First-principles data

[PBE] BaAl5O9 in P63/mmc: heat of formation = -2.87 eV/atom
[PW91] InVO₃ in R32 (remark: doubtful: it includes the strain energy of another functional's geometry): heat of formation = -2.00 eV/atom